Crystal, System, Theory, Remark, Mean length of the stretching bonds [Å]
bare α-quartz SiO2(0001) with a siloxane-bridged termination, "band of the Si-O stretch of O bonded to Hf and Si (one mode per cell) at the reacting site after the step HfCl4 → HfCl3* + Cl*, 1.4 nm² cell", rev-vdW-DF2, the product may have lower forms, 1.619